DFT results

r2SCAN run on cubic Y4Ir7Sn6 in Im-3m, #229 finished: volume = 19.6 Å³ per atom
r²SCAN+rVV10 run on monoclinic C16H17ClO6 in C2, #5 finished: volume = 9.3 Å³ per atom